DFT results

With LDA, we obtain for a Ba dopant on a La site (Ba_La) in LaVGe₃ [#194] (on 1 of 6 sublattice sites) (remark: doubtful: it includes the strain energy of another functional's geometry) an energy of substitution of 1.1 eV.

With MACE-MPA-0 (machine-learned potential), we obtain for a neutral Hg vacancy defect (Vac_Hg) (site 2 of 6) in Hg₆SeTe₅ [#156] (relative to the pure elements, supercell of 36 atoms) a defect formation enthalpy ΔHf of 1.0 eV.

With PBE+U, we obtain for Ba₃ZrTiSnO₉ [#38] (remark: doubtful) a hole effective mass mh* harmonically averaged over directions of 1.354 m_e.

With r²SCAN, we obtain for an O dopant on a N site (O_N) in Ti₂CN [#166] (25% O substitution) an electronic DOS in a window of about ±0.4 eV centered on the Fermi energy of 0.334 states/eV per atom.

Calculations on ordered Mg₂Si₀.₂₅Ge₀.₇₅ [#221] with PBE0 yield a theoretical VBM–CBM gap of 1.2 eV.

With r²SCAN, we obtain for a (110)-oriented slab of NaBi (slab thickness ca. 12 Å, Miller indices {100} in the underlying cubic lattice, Li substitution at the outermost Na positions) a work function of 4.1 eV.

With vdW-DF-cx, we obtain for the (11-20) surface of AlBN2 [P3m1] (5.7 Å film) (remark: doubtful: it includes the strain energy of another functional's geometry) a specific surface energy of 1.0 J m⁻².

With PBEsol, we obtain for a (110)-oriented slab of Mo (around 9 angstroms thick, outermost molybdenum swapped out for iron) an electronic DOS in a window of about ±0.2 eV centered on the Fermi energy of 1.060 states/eV per atom, an electron spin polarization in an energy window around EF of -20.55 % and a largest atomic spin magnetic moment of 2.584 μ_B.